Relaxed structures from a DFT study of Si on In's site next to interstitial O in In2O3 (Ia-3)

They can include metastable forms, forms that only their symmetry keeps from distorting, and reference structures, such as a clean host or a free molecule. Many lattices were held, and may come from another functional. Learned potentials proposed many of the starting structures, and made any amorphous part.

A supercell with the defect (31 In, 49 O and 1 Si atoms, charge +1), relaxed in r2SCAN:
81
Lattice="0 10.157 0 0 0 -10.157 -10.157 0 0" pbc="T T T"
In -10.144 0.07 -10.096
In -7.608 2.901 -10.145
In -5.066 5.107 -10.105
Si -7.555 7.677 -9.86
O -6.521 1.284 -9.188
O -3.641 3.74 -9.169
O -1.371 8.834 -9.174
O -8.474 6.477 -9.093
O -6.281 8.423 -8.973
O -8.672 8.987 -8.987
O -3.764 0.933 -8.76
O -0.983 1.448 -8.809
O -9.184 3.706 -8.813
O -4.042 6.522 -8.787
O -6.399 4.071 -8.701
O -1.266 6.062 -8.748
In -5.058 2.515 -7.945
In -10.137 7.618 -7.949
In -7.31 10.106 -7.677
In -7.922 5.028 -7.552
In -2.863 5.081 -7.606
In -2.211 10.154 -7.617
In -0.011 2.548 -7.279
In -5.099 7.569 -7.282
O -8.844 0.912 -6.585
O -6.069 1.387 -6.455
O -1.343 4.108 -6.511
O -3.772 9.166 -6.547
O -4.115 3.649 -6.402
O -6.414 6.025 -6.437
O -9.19 6.484 -6.427
O -0.966 8.729 -6.426
O -1.431 1.338 -6.055
O -6.516 8.795 -6.132
O -8.747 3.695 -6.042
O -3.671 6.406 -6.032
In -0.006 0.002 -5.081
In -7.605 2.186 -5.104
In -2.549 2.876 -5.074
In -0.019 5.056 -5.088
In -7.622 7.272 -5.067
In -2.573 7.964 -5.086
In -5.083 10.152 -5.098
In -5.075 5.079 -5.029
O -3.664 1.339 -4.12
O -6.53 3.759 -4.094
O -1.474 6.391 -4.138
O -8.725 8.812 -4.104
O -9.181 1.426 -3.756
O -6.411 1.002 -3.704
O -0.984 3.649 -3.736
O -8.841 6.021 -3.693
O -4.135 8.733 -3.741
O -1.363 9.186 -3.681
O -3.745 4.111 -3.634
O -6.083 6.517 -3.628
In -0.049 7.566 -2.99
In -5.098 2.567 -2.885
In -7.916 0.042 -2.562
In -2.892 0.014 -2.551
In -7.305 5.128 -2.507
In -2.226 5.082 -2.521
In -0.008 2.545 -2.205
In -5.13 7.688 -2.129
O -9.394 8.887 -1.458
O -6.375 9.305 -1.487
O -1.334 0.964 -1.422
O -4.116 1.473 -1.355
O -8.815 4.141 -1.409
O -3.781 6.082 -1.406
O -0.972 6.521 -1.361
O -6.056 3.746 -1.324
O -8.49 7.759 -1.165
O -8.732 1.371 -0.964
O -1.42 3.752 -0.965
O -3.645 8.851 -0.939
O -6.54 6.591 -0.65
In -5.119 0.025 -0.061
In -2.551 2.207 -0.018
In -10.137 5.105 -0.021
In -2.513 7.305 -0.01

A supercell with the defect (31 In, 49 O and 1 Si atoms, charge +1), relaxed in HSE06:
81
Lattice="0 10.157 0 0 0 -10.157 -10.157 0 0" pbc="T T T"
In -10.146 0.066 -10.101
In -7.61 2.9 -10.143
In -5.07 5.112 -10.101
Si -7.556 7.67 -9.842
O -6.521 1.28 -9.185
O -3.642 3.744 -9.164
O -1.372 8.833 -9.17
O -8.474 6.473 -9.084
O -6.295 8.429 -8.96
O -8.686 8.983 -8.964
O -3.763 0.941 -8.768
O -0.984 1.446 -8.815
O -9.179 3.71 -8.816
O -1.265 6.066 -8.755
O -4.041 6.523 -8.781
O -6.398 4.062 -8.696
In -5.057 2.513 -7.943
In -10.141 7.614 -7.944
In -7.311 10.104 -7.672
In -2.863 5.078 -7.606
In -2.215 10.151 -7.622
In -7.92 5.028 -7.55
In -0.011 2.545 -7.285
In -5.101 7.566 -7.276
O -8.845 0.914 -6.583
O -3.774 9.16 -6.551
O -6.072 1.382 -6.458
O -1.342 4.102 -6.514
O -4.107 3.645 -6.4
O -6.416 6.028 -6.425
O -9.187 6.479 -6.424
O -0.975 8.727 -6.426
O -1.433 1.335 -6.066
O -8.749 3.693 -6.051
O -6.516 8.794 -6.126
O -3.674 6.402 -6.034
In -0.008 0 -5.086
In -7.605 2.187 -5.11
In -2.548 2.871 -5.076
In -0.022 5.054 -5.089
In -7.625 7.272 -5.061
In -2.575 7.961 -5.088
In -5.079 10.152 -5.1
In -5.074 5.075 -5.029
O -3.663 1.337 -4.117
O -6.529 3.758 -4.092
O -1.473 6.391 -4.132
O -8.73 8.811 -4.099
O -9.177 1.424 -3.76
O -6.41 1.013 -3.718
O -0.991 3.648 -3.74
O -8.846 6.025 -3.694
O -4.126 8.734 -3.746
O -1.361 9.18 -3.685
O -3.748 4.107 -3.633
O -6.092 6.513 -3.614
In -0.053 7.568 -2.989
In -5.098 2.568 -2.886
In -7.911 0.048 -2.571
In -2.888 0.014 -2.555
In -7.311 5.118 -2.514
In -2.23 5.084 -2.522
In -0.01 2.542 -2.21
In -5.131 7.691 -2.127
O -6.349 9.329 -1.517
O -1.334 0.97 -1.423
O -4.106 1.483 -1.36
O -8.819 4.137 -1.408
O -3.78 6.087 -1.398
O -0.975 6.522 -1.361
O -9.365 8.876 -1.448
O -6.067 3.752 -1.323
O -8.483 7.785 -1.141
O -8.734 1.37 -0.971
O -1.423 3.753 -0.977
O -3.643 8.855 -0.946
O -6.532 6.601 -0.631
In -5.116 0.04 -0.075
In -2.55 2.211 -0.02
In -10.145 5.098 -0.025
In -2.517 7.308 -0.009

A supercell with the defect (31 In, 49 O and 1 Si atoms, charge +1), relaxed in PBEsol:
81
Lattice="0 10.157 0 0 0 -10.157 -10.157 0 0" pbc="T T T"
In -10.147 0.097 -10.107
In -7.602 2.914 -10.14
In -5.064 5.109 -10.099
In -5.126 10.148 -10.147
Si -7.464 7.852 -10.019
O -6.505 1.312 -9.165
O -3.635 3.738 -9.166
O -1.359 8.841 -9.196
O -8.377 6.581 -9.113
O -8.616 9.093 -9.046
O -6.201 8.466 -8.919
O -0.98 1.462 -8.81
O -9.17 3.745 -8.829
O -1.231 6.085 -8.766
O -4.022 6.516 -8.787
O -3.749 0.935 -8.742
O -6.383 4.078 -8.7
In -10.055 7.647 -8.011
In -5.051 2.521 -7.933
In -7.29 10.115 -7.656
In -7.91 5.081 -7.594
In -2.835 5.085 -7.619
In -2.19 10.149 -7.615
In -10.143 2.559 -7.29
In -5.091 7.563 -7.271
O -8.832 0.919 -6.571
O -1.333 4.097 -6.522
O -0.935 8.725 -6.458
O -3.755 9.163 -6.525
O -6.061 1.39 -6.417
O -4.094 3.651 -6.404
O -6.401 6.023 -6.428
O -9.179 6.493 -6.445
O -1.417 1.339 -6.06
O -8.721 3.704 -6.064
O -6.508 8.799 -6.106
O -3.665 6.398 -6.038
In -7.612 2.172 -5.085
In -2.542 2.866 -5.078
In -0.005 5.051 -5.114
In -7.621 7.265 -5.075
In -2.565 7.96 -5.104
In -5.082 10.141 -5.082
In -0.003 10.151 -5.092
In -5.069 5.061 -5.037
O -1.474 6.375 -4.168
O -3.673 1.336 -4.106
O -6.519 3.724 -4.083
O -8.729 8.8 -4.097
O -9.181 1.413 -3.751
O -0.981 3.649 -3.75
O -8.833 6.009 -3.711
O -4.161 8.725 -3.708
O -1.384 9.177 -3.706
O -6.408 0.933 -3.62
O -3.746 4.093 -3.633
O -6.08 6.505 -3.641
In -0.062 7.545 -3.023
In -5.097 2.553 -2.867
In -7.952 0.014 -2.529
In -2.902 0.001 -2.545
In -7.295 5.122 -2.514
In -2.224 5.068 -2.53
In -0.01 2.557 -2.208
In -5.127 7.641 -2.117
O -9.452 8.887 -1.487
O -1.355 0.976 -1.431
O -8.806 4.147 -1.418
O -3.772 6.065 -1.4
O -1.013 6.513 -1.399
O -4.156 1.418 -1.333
O -6.053 3.744 -1.322
O -6.649 9.102 -1.161
O -8.734 7.671 -1.09
O -8.733 1.389 -0.977
O -1.405 3.754 -0.967
O -3.704 8.835 -0.941
O -6.513 6.593 -0.712
In -10.101 5.16 -0.052
In -2.556 2.209 -0.02
In -2.507 7.301 -0.011

A supercell with the defect (31 In, 49 O and 1 Si atoms, charge +1), relaxed in RPBE:
81
Lattice="0 10.157 0 0 0 -10.157 -10.157 0 0" pbc="T T T"
In -10.139 0.107 -10.101
In -7.597 2.916 -10.137
In -5.057 5.108 -10.097
In -5.13 10.144 -10.143
Si -7.466 7.841 -10.024
O -6.517 1.308 -9.166
O -3.621 3.744 -9.167
O -1.364 8.853 -9.2
O -8.373 6.571 -9.118
O -8.612 9.086 -9.055
O -6.199 8.447 -8.931
O -0.981 1.478 -8.815
O -9.175 3.735 -8.833
O -1.224 6.086 -8.751
O -4.02 6.531 -8.794
O -3.756 0.929 -8.734
O -6.375 4.083 -8.686
In -10.052 7.655 -8.01
In -5.048 2.52 -7.93
In -7.29 10.11 -7.659
In -7.914 5.074 -7.589
In -2.83 5.091 -7.619
In -2.191 10.15 -7.616
In -10.143 2.559 -7.29
In -5.094 7.561 -7.273
O -8.844 0.908 -6.592
O -1.327 4.1 -6.53
O -0.933 8.714 -6.452
O -3.765 9.167 -6.541
O -6.061 1.398 -6.411
O -4.098 3.643 -6.397
O -6.397 6.015 -6.437
O -9.185 6.503 -6.44
O -1.429 1.334 -6.056
O -8.712 3.704 -6.057
O -6.521 8.801 -6.105
O -3.658 6.393 -6.035
In -7.61 2.169 -5.081
In -2.543 2.867 -5.075
In -0.006 5.049 -5.112
In -7.62 7.261 -5.075
In -2.569 7.963 -5.106
In -5.083 10.139 -5.084
In -0.003 10.153 -5.091
In -5.069 5.06 -5.032
O -1.49 6.367 -4.175
O -3.664 1.329 -4.111
O -6.533 3.73 -4.081
O -8.718 8.808 -4.105
O -9.184 1.423 -3.756
O -0.977 3.639 -3.752
O -8.837 6.001 -3.702
O -6.074 6.518 -3.65
O -4.164 8.713 -3.715
O -1.382 9.183 -3.699
O -6.399 0.921 -3.605
O -3.751 4.094 -3.618
In -0.067 7.546 -3.034
In -5.101 2.551 -2.866
In -7.953 0.007 -2.528
In -2.901 0.003 -2.543
In -7.287 5.134 -2.502
In -2.223 5.067 -2.524
In -0.004 2.562 -2.204
In -5.127 7.649 -2.118
O -9.475 8.882 -1.486
O -1.345 0.975 -1.442
O -8.807 4.151 -1.426
O -3.779 6.065 -1.413
O -1.013 6.526 -1.397
O -4.162 1.426 -1.325
O -6.043 3.735 -1.313
O -6.647 9.096 -1.169
O -8.726 7.654 -1.111
O -8.716 1.384 -0.974
O -1.407 3.765 -0.954
O -3.692 8.843 -0.936
O -6.525 6.578 -0.717
In -2.556 2.211 -0.025
In -10.089 5.175 -0.05
In -2.503 7.306 -0.013
